LaCeH2I4 (P-6m2) | r2SCAN+rVV10 | opposite-spin valence band edge below the VBM 1.61 eV | energy separation between the spin-up and spin-down conduction band minima 0.71 eV
RbEuIrH6 (rubidium europium iridium hydride) (F-43m) | r²SCAN | opposite-spin valence band edge below the VBM 2.69 eV | energy separation between the spin-up and spin-down conduction band minima 0.17 eV
(NH4)2CrF6 (P-3m1) | r2SCAN+U+rVV10 | opposite-spin valence band edge below the VBM 1.59 eV | energy separation between the spin-up and spin-down conduction band minima 1.50 eV
Sr2EuI6 (C2/m) | r2SCAN+rVV10 | opposite-spin valence band edge below the VBM 2.53 eV | energy separation between the spin-up and spin-down conduction band minima 0.26 eV
CaBi2GaO6 (calcium bismuth gallium oxide) (R3) | r²SCAN | opposite-spin valence band edge below the VBM 0.27 eV | energy separation between the spin-up and spin-down conduction band minima 3.20 eV
V3OF11 (P-1) | r2SCAN+U+rVV10 | opposite-spin valence band edge below the VBM 0.15 eV | energy separation between the spin-up and spin-down conduction band minima 0.09 eV
LiPbPuBr6 (P-31c) | r2SCAN+U | opposite-spin valence band edge below the VBM 0.52 eV | energy separation between the spin-up and spin-down conduction band minima 1.51 eV
Ba2GdTaO6 (Fm-3m) | r²SCAN | opposite-spin valence band edge below the VBM 0.15 eV | energy separation between the spin-up and spin-down conduction band minima 0.23 eV
Cu6VWSe8 (copper vanadium tungsten selenide) (F-43m) | r²SCAN | opposite-spin valence band edge below the VBM 0.99 eV | energy separation between the spin-up and spin-down conduction band minima 0.01 eV
Mg2Nb2MoO8 (magnesium niobium molybdenum oxide) (C2/c) | r2SCAN+U | opposite-spin valence band edge below the VBM 1.81 eV | energy separation between the spin-up and spin-down conduction band minima 0.12 eV
V2Te2O7F2 (P-1) | r2SCAN+U+rVV10 | opposite-spin valence band edge below the VBM 1.36 eV | energy separation between the spin-up and spin-down conduction band minima 0.50 eV
Be2MnF6 (C2/c) | r2SCAN+U | opposite-spin valence band edge below the VBM 2.77 eV | energy separation between the spin-up and spin-down conduction band minima 0.67 eV